DFT results

crystal & space group & case & theory & result \\
\hline
hexagonal SnPt & - & shear strain of +2.4% between the [11-20] and [1-100] directions & LDA & mean density of states in a window of roughly ±0.2 eV centred on EF 0.365 states/eV per atom; ⟨vF⟩ 9.726 10⁵ m/s; strain energy 0.496 meV per atom; shear stress 0.418 GPa \\
Pt2Se3 & R-3m & -3% biaxial strain in the (0001) plane, other dimensions held & GFN1-xTB (tight binding) & mean density of states in a window of roughly ±0.2 eV centred on EF 0.324 states/eV per atom \\